CF2 adsorbed on bare θ-TaN(0001), ending in Ta, coverage 1.12 per nm², intact by rev-vdW-DF2 (remark: the surface is metastable, as it has a lower form; at best metastable, as a reacted form is lower in r2SCAN+rVV10) -> closest bonding distance of adsorbate C to surface Ta 2.09 Å
surface obtained by adding 13.7 H atoms per nm² to bare Cu(111), recoil ejection of Cu from the surface, kick along the outward normal to the Cu atom, which has 9 Cu-Cu and 3 Cu-H bonds to the surface and lies 0.79 Å below the highest atom, 0.66 nm² cell at 0 K, one trajectory after a recoil of 5.653 eV by r2SCAN molecular dynamics -> highest force resisting the escape of Cu from the surface 2.40 eV/Å, outward z-displacement of Cu at max. force 2.37 Å, ejection angle from the surface normal as the Cu clears the surface 1 degrees, kinetic energy of Cu parallel to the surface at the moment of escape 0.00 eV, slab kinetic energy as the Cu atom clears the surface 0.20 eV, largest slab-atom displacement at the moment the ejected Cu comes clear 0.24 Å
rhombohedral MoAl5 (space group R-3c, No. 167), Al monovacancy (V_{Al}) by r²SCAN (remark: not checked against measurements) -> migration volume in the basal plane 1.6 Å^3, in-plane attempt frequency ν* (Vineyard), basal plane 4.3 THz, modulus of the saddle-point imaginary phonon frequency for migration perpendicular to the c axis 3.3 THz
gaseous B(tBu)Cl2, name: (tert-butyl)dichloroborane by ωB97M-V//ωB97X-D3(BJ) -> E(cation//cation) − E(cation//neutral) -0.86 eV